{"compound": "thermal ALD of CoSi2 on Co/Si-terminated CoSi2(110) from CoCp(CO)2, then SiH2I2", "system": "doses: 10 Pa for 2 s then 100 Pa for 10 s, with 5 s purges", "method": "a mean-field microkinetic model on optB88-vdW//rev-vdW-DF2 (worse than guessing on published processes)", "remark": "this model missed its lab check; the precursor already loosens a ligand as it lands; the model has no sink for the precursor's carbon, so any that stays limits growth; no growth of CoSi2, with solid C favoured; that may be false, as this functional puts deposition too far uphill", "net Co growth per cycle at 400 °C [atoms/nm²]": 0.00, "net Si growth per cycle at 400 °C [atoms/nm²]": 0.00}